crystal	space group	method	result
Ba₄BiSe₂	I4₁/amd	r2SCAN+rVV10	saturation magnetization 0.036 T; P(EF) 61 %
Br₁₂CdMn₅	C2/m	r2SCAN+U+rVV10	saturation magnetization 0.12 T
MnSeTe	P3m1	r2SCAN+rVV10	saturation magnetization 0.51 T; P(EF) 64 %
Pd₆SnTi₅	Immm	r²SCAN	saturation magnetization 0.31 T; P(EF) 13 %
Zn2MnV3O8	C2/m	r2SCAN+U	saturation magnetization 0.47 T
MnTe₂Zr₆	P6̄2m	r²SCAN	saturation magnetization 0.14 T; P(EF) -10 %
Br₁₂MgMn₅	C2/m	r2SCAN+U+rVV10	saturation magnetization 0.12 T
TiIrGe	Ima2	r²SCAN	saturation magnetization 0.13 T; P(EF) 29 %